Calculated properties

| crystal | case | theory | remark | relaxed depth of the He that stays below the host's highest atom, negative above it [Å] | distance from the He that stays to the nearest F atom (after relaxing) [Å] | count of broken slab bonds among the remaining atoms after relaxation | post-relaxation number of new bonds between the remaining slab atoms |
|---|---|---|---|---|---|---|---|
| fluorinated m-HfO₂(1̄11) (18.3 F/nm²) | one impact of a neutral 25 eV He atom, along the normal, straight-in line passing 1.14 Å from F (z = +1.0 Å) and 1.30 Å from Hf (z = −0.5 Å), z from the top, slab at 0 K | r2SCAN molecular dynamics | not checked against measurements; the slab is thin for this impact; one trajectory, not a mean | 5.1 | 1.86 | 1 | 0.00 |